First-principles data

Calculations on K2MoCl4 (I4/mmm, tetragonal) with r2SCAN+rVV10 yield a net magnetic moment μ of 0.00 μB/atom.
Calculations on Th2Bi (P4/nmm) with r2SCAN+rVV10 yield a net magnetic moment μ of 0.00 μB/atom.
Calculations on Cs2AgAuCl6 (P4/mmm, tetragonal) with HSEsol yield a net magnetic moment μ of 0.00 μB/atom.
Calculations on AgIO3 (P212121, orthorhombic) with PBEsol yield a net magnetic moment μ of 0.00 μB/atom.
With r2SCAN+U, we obtain for LiSbSiO4 (P1, triclinic) a net magnetic moment μ of 0.00 μB/atom.
Calculations on Tl2CrTiCl6 (P1, triclinic) with r²SCAN yield a net magnetic moment μ of 0.60 μB/atom.
With r2SCAN+rVV10, we obtain for Li2TiCl6 (R-3) a net magnetic moment μ of 0.00 μB/atom.
With PBE, we obtain for ThMn2AlGe (I4mm, tetragonal) a net magnetic moment μ of 0.00 μB/atom.